DFT results

* AlN, defect pair of substitutional Be on the Al site and substitutional Be on the Al site, charge -1, spin 1/2, about Cs symmetry, nucleus: N with 1 Be at 1.73 Å and 3 Al at 1.88 to 1.90 Å, 3.29 Å from the atom with the most spin, mean of 2 alike: DD-PBE0 on HSE06 geometries isotropic hyperfine parameter A_iso of ¹⁴N 2.08 MHz, dipolar hyperfine coupling T of ¹⁴N (A∥ = A_iso + 2T) 1.11 MHz, e²Qq/h (¹⁴N) -0.36 MHz, Voronoi spin population of the atom 0.018 electrons